r2SCAN run on Si (Fd-3m), boron replacing silicon at the Shockley partial of 90° character, Burgers vector 1/6⟨112⟩, line along ⟨110⟩, glide plane (111), core structure: glide set, with the single-period reconstruction, one defect per 15.4 Å of line (remark: this method missed its lab check) finished: defect–dislocation binding energy at E_F = E_V + 0.08 eV, positive for attraction = 0.43 eV, defect–dislocation binding energy at E_F = E_V + 0.59 eV, positive for attraction = 0.43 eV
dielectric-dependent r2SCAN hybrid on r2SCAN geometries run on SiC (P6_3mc), silicon vacancy in the silicon core of the 90° basal Shockley partial dislocation, 4H polytype, Burgers vector 1/3⟨1-100⟩, line along ⟨11-20⟩, glide plane (0001), core structure: glide set, with the single-period reconstruction, one defect per 12.3 Å of line (remark: the same calculation in r2SCAN missed its lab check in Si; may include the metastable core's own relaxation; a neighbour fills the vacancy at the core or in the bulk) finished: binding energy to the dislocation in charge state +1 (positive = attractive) = 4.02 eV
RPBE on PBEsol geometries run on W (Im-3m), Cu_W at the 71° mixed 1/2⟨111⟩ dislocation, b = 1/2⟨111⟩, ξ ∥ ⟨111⟩, (110) glide plane, defect repeated periodically every 8.2 Å along the line (remark: the same calculation in r2SCAN missed its lab check) finished: dislocation binding energy E_b (E_b > 0 means attraction) = 1.16 eV
r2SCAN run on gallium arsenide GaAs (F-43m), C on As's site at the Ga core of the perfect 60° dislocation, Burgers vector 1/2⟨110⟩, line along ⟨110⟩, glide plane (111), core structure: glide set, with a 5/7 ring and a single period, one defect per 16.0 Å of line (remark: this method missed its lab check in Si; includes the potential of a charged line, which depends on the cell) finished: defect–dislocation binding energy at E_F = E_V + 0.16 eV, positive for attraction = 0.69 eV, defect–dislocation binding energy at E_F = E_V + 0.72 eV, positive for attraction = 0.69 eV